Calculations on monoclinic Zr<sub>2</sub>NbSe<sub>6</sub> (C2/m, No. 12) with r2SCAN+rVV10 (remark: metallic, and in good metals electrons carry most of the heat) yield a bulk over shear modulus of 1.95, a longitudinal sound speed of 3.29 km/s, a transverse sound speed of 1.82 km/s, a mean sound speed of 2.03 km/s, a Debye temperature of 207 K and a minimum lattice thermal conductivity of 0.45 W/(m K). With r²SCAN, we obtain for half-Heusler HfCoBi (F-43m) a bulk over shear modulus of 1.85, a longitudinal sound speed of 4.28 km/s, a transverse sound speed of 2.40 km/s, a mean sound speed of 2.67 km/s, a Debye temperature of 296 K and a minimum lattice thermal conductivity of 0.70 W/(m K). Calculations on cubic DyPtBi (F-43m, No. 216) with r²SCAN (remark: metallic, and in good metals electrons carry most of the heat) yield a bulk over shear modulus of 2.12, a longitudinal sound speed of 3.59 km/s, a transverse sound speed of 1.93 km/s, a mean sound speed of 2.16 km/s, a Debye temperature of 220 K and a minimum lattice thermal conductivity of 0.49 W/(m K). With r²SCAN, we obtain for tetragonal PdAu<sub>2</sub>O<sub>4</sub> (P4/ncc, No. 130) (remark: metallic, and in good metals electrons carry most of the heat) a bulk over shear modulus of 3.66, a longitudinal sound speed of 4.56 km/s, a transverse sound speed of 2.04 km/s, a mean sound speed of 2.30 km/s, a Debye temperature of 293 K and a minimum lattice thermal conductivity of 0.88 W/(m K).